At the r²SCAN+rVV10 level, HfZrSeS5 [Pm] shows a closest approach in energy of the next band to the lowest conduction band in the vicinity of the CBM of 0.55 eV, a minimum VB1–VB2 splitting over states near the VBM of 0.37 eV and an avg. intralayer electron eff. mass of 0.18 mₑ. According to r2SCAN meta-GGA, tetragonal Ba₂FeNbO₆ [P4/mmm] has a closest approach in energy of the next band to the lowest conduction band in the vicinity of the CBM of 0.92 eV and a minimum VB1–VB2 splitting over states near the VBM of 0.91 eV. According to r²SCAN+rVV10, monoclinic GeBr·H₂O [Cm] has a closest approach in energy of the next band to the lowest conduction band in the vicinity of the CBM of 1.77 eV, a minimum VB1–VB2 splitting over states near the VBM of 0.02 eV and an avg. intralayer electron eff. mass of 0.03 mₑ. At the r2SCAN meta-GGA level, ScOI [Pmmn] shows a closest approach in energy of the next band to the lowest conduction band in the vicinity of the CBM of 0.64 eV, a minimum VB1–VB2 splitting over states near the VBM of 0.00 eV, a magnitude of the exchange splitting of the conduction band edge of 0.00 eV, a depth of the highest opposite-spin valence state below the valence band maximum of 0.00 eV and an average in-plane hole effective mass (r2SCAN) of 0.61 mₑ. According to r²SCAN+rVV10, monoclinic Ge₂HBr·2H₂O [Cm] has a closest approach in energy of the next band to the lowest conduction band in the vicinity of the CBM of 2.17 eV, a minimum VB1–VB2 splitting over states near the VBM of 0.01 eV and an avg. intralayer electron eff. mass of 0.06 mₑ. According to r²SCAN+rVV10, tetragonal Bi₂S₈Zn₅ [P4̄m2] has a closest approach in energy of the next band to the lowest conduction band in the vicinity of the CBM of 0.17 eV, a minimum VB1–VB2 splitting over states near the VBM of 0.00 eV and an avg. intralayer electron eff. mass of 0.24 mₑ.